When Ti4SnTe8 (space group R-3m) is calculated with r2SCAN+rVV10, the total spin magnetic moment with spin-orbit coupling is 2.21 μB per formula unit. When SrBi2InO6 (space group No. 146) is calculated with DFT-r2SCAN, the total spin magnetic moment with spin-orbit coupling is 0.81 μB per formula unit. We ran DFT-r2SCAN on Ra2Cu3O4Cl2 (space group I4/mmm) and found that its total spin magnetic moment with spin-orbit coupling is 0.93 μB per formula unit. We ran DFT-r2SCAN on Sc3HfCu2 (space group No. 99) and found that its total spin magnetic moment with spin-orbit coupling is 1.60 μB per formula unit. When NaSn5Br12 (space group No. 12) is calculated with r2SCAN+rVV10, the total spin magnetic moment with spin-orbit coupling is 0.97 μB per formula unit. We ran r2SCAN+U on KU2O6 (space group No. 216) and found that its total spin magnetic moment with spin-orbit coupling is 0.94 μB per formula unit. We ran DFT-r2SCAN on LaIrSnH2 (space group No. 194) and found that its total spin magnetic moment with spin-orbit coupling is 0.20 μB per formula unit. When Na2TlCaF8 (space group No. 47) is calculated with DFT-r2SCAN, the total spin magnetic moment with spin-orbit coupling is 1.00 μB per formula unit.